{"formula": "chalcopyrite silver aluminium telluride", "case": "point defect Mg_Al", "xc": "r2SCAN+rVV10 with HSE06 band edges", "acceptor level (0/−1) above E_v [eV]": 0.07, "acceptor level (0/−1) below E_c [eV]": 2.05}
{"formula": "BN", "sg": "F-43m", "case": "Mg on B's site next to a vacancy of N", "xc": "PBE0", "double donor level (+2/+1) above E_v [eV]": 1.01, "donor level (+1/0) above E_v [eV]": 1.44, "acceptor level (0/−1) above E_v [eV]": 4.97, "double acceptor level (−1/−2) above E_v [eV]": 6.07}